1. Sr-doped monoclinic Hf0.5Zr0.5O2 (P21/c) with Sr on 3.12% of cation sites and charge-compensating vacancies on 1.56% of O sites, coherent with the (111) plane of the polar phase at +1% biaxial strain, in its own most stable orientation, one SQS supercell (Zr16Hf15SrO63): HSE06 on r2SCAN+rVV10 geometries (remark: not checked against measurements) energy relative to the polar Pca21 film 36.2 meV per formula unit
2. vacancy-containing ZrO2, antipolar o-phase (Pbca), 3.12% of O lattice sites unoccupied without compensation, in-plane lattice fixed to that of the (111)-oriented polar phase under -2% biaxial strain, own lowest-energy orientation, Zr32O62 supercell: DFT-LDA (remark: not checked against measurements) energy relative to the polar Pca21 film -23.2 meV per formula unit
3. orthorhombic antipolar Hf0.5Zr0.5O2 (space group No. 61, Pbca) containing strontium on 6.25% of its cation sites and charge-balancing oxygen vacancies on 3.12% of its O sites, coherent with the (001) plane of the polar phase at -2% biaxial strain, in its own most stable orientation, one SQS supercell (Hf15Zr15Sr2O62): HSE06 on r2SCAN+rVV10 geometries (remark: not checked against measurements) energy relative to the polar Pca21 film -50.8 meV per formula unit
4. polar orthorhombic (Pca21) ZrO2, clamped to the polar phase's (101) plane at +3% biaxial strain, in its own lowest orientation: DFT-LDA (remark: not checked against measurements) energy relative to the polar Pca21 film 0.0 meV per formula unit
5. polar orthorhombic (Pca21) ZrO2 with Be on 3.12% of the cation sites and compensating vacancies on 1.56% of the O sites, clamped to the polar phase's (111) plane at -2% biaxial strain, in its own lowest orientation, one quasi-random Zr31BeO63 cell: GGA-PBEsol (remark: not checked against measurements) energy relative to the polar Pca21 film 0.0 meV per formula unit
6. Al,Ta co-doped antipolar orthorhombic Pbca Hf0.5Zr0.5O2 with 6.25% Al and 6.25% Ta on the cation sites, coherent with the (001) plane of the polar phase at 0% biaxial strain, in its own most stable orientation, one SQS supercell (Hf14Zr14Al2Ta2O64): r2SCAN meta-GGA (remark: not checked against measurements) energy relative to the polar Pca21 film 19.2 meV per formula unit
7. tetragonal (P42/nmc) HfO2 with Y on 6.25% of the cation sites and compensating vacancies on 1.56% of the O sites, clamped to the polar phase's (111) plane at -3% biaxial strain, in its own lowest orientation, one quasi-random Hf30Y2O63 cell: HSE06 on r2SCAN+rVV10 geometries (remark: the same calculation in r2SCAN+rVV10 missed its lab check; the tetragonal cell is distorted, and is tetragonal only on average) energy relative to the polar Pca21 film -49.1 meV per formula unit
8. Hf0.5Zr0.5O2 in the antipolar orthorhombic phase, space group Pbca (No. 61), coherent with the (101) plane of the polar phase at -1% biaxial strain, in its own most stable orientation, one SQS supercell (Hf16Zr16O64): r2SCAN+rVV10 (remark: not checked against measurements) energy relative to the polar Pca21 film -21.1 meV per formula unit
9. Y-doped tetragonal (P42/nmc) HfO2 with Y on 12.5% of cation sites and compensating vacancies on 3.12% of O sites, coherent with the (111) plane of the polar phase at +2% biaxial strain, in its own most stable orientation, one SQS supercell (Hf28Y4O62): r2SCAN+rVV10 (remark: this method missed its lab check; the tetragonal cell is distorted, and is tetragonal only on average) energy relative to the polar Pca21 film -11.4 meV per formula unit
10. tetragonal (P42/nmc) ZrO2 with Sn on 6.25% of the cation sites, clamped to the polar phase's (001) plane at -2% biaxial strain, in its own lowest orientation, one quasi-random Zr30Sn2O64 cell: GGA-PBEsol (remark: the same calculation in r2SCAN+rVV10 missed its lab check) energy relative to the polar Pca21 film 17.6 meV per formula unit
11. antipolar orthorhombic (Pbca) HfO2 doped with 12.5 cat.% Ti, coherent with the (111) plane of the polar phase at 0% biaxial strain, in its own most stable orientation, one SQS supercell (Hf28Ti4O64): r2SCAN meta-GGA (remark: not checked against measurements) energy relative to the polar Pca21 film -7.7 meV per formula unit
12. La-doped monoclinic HfO2 (P21/c) with La on 6.25% of cation sites and charge-compensating vacancies on 1.56% of O sites, coherent with the (001) plane of the polar phase at +1% biaxial strain, in its own most stable orientation, one SQS supercell (Hf30La2O63): r2SCAN+rVV10 (remark: not checked against measurements) energy relative to the polar Pca21 film -16.1 meV per formula unit